Within LDA on r2SCAN+rVV10 geometries, a free-standing (101) slab of polar orthorhombic (Pca21) ZrO$_2$ with 8 cation layers (P$_s$ along c, 2 × (F⁻ adsorbed on the + face, F replacing O on the − face) per cell of area 37 Å²) (remark: not checked against measurements; includes the effect of the field from its faces' net charge; the bare film is only metastable) is found to have a per-pair energy of placing charges on the bare film's surfaces by reaction with HF and elimination of H$_2$O (negative means energetically favourable) of -3.096 eV.